Calculated properties

Crystal	Symmetry	Theory	Poisson's ratio (Voigt–Reuss–Hill average)	Polycrystalline longitudinal sound velocity [km/s]	Transverse elastic wave velocity in the polycrystal [km/s]	Debye temperature Θ$_D$ from the average sound velocity [K]	experimental value
KLaSn2O6	Fm-3m	LDA+U	0.267	6.874	3.876	547.5	-
L12 TiPd$_3$	Pm$\bar{3}$m	DFT-PBEsol	0.289	5.718	3.115	424.7	-
Zn4SeS3	P-43m	DFT-PBEsol	0.313	5.154	2.689	330.3	-
ZrO$_2$	Fm$\bar{3}$m	vdW-DF-cx+U	0.311	7.969	4.174	626.6	Poisson's ratio = 0.31 (cubic, 298 K); ZrO2 (phase not stated): longitudinal speed of sound = 7020 m/s (ceramic, sample density 5.70 g/cm3), transverse speed of sound = 3660 m/s (ceramic, sample density 5.70 g/cm3)